First-principles data

HSE06 run on Al₂O₃ layer on the (0001) surface of Al₀.₂₅Ga₀.₇₅N, Al atom (bonded to 4 O at 1.70 to 1.83 Å; 2.5 Å from the defect's centre; 4.5 Å into the amorphous Al2O3 from the interface at the Ga face (0001) of Al0.25Ga0.75N) at interstitial H (charge -1; 3.4 Å into the amorphous Al2O3 from the interface at the Ga face (0001) of Al0.25Ga0.75N) in a stack (remark: one small model of the interface; the glass has partly ordered) finished: ground-state intrinsic atomic orbital charge q_IAO of Al = 1.33 e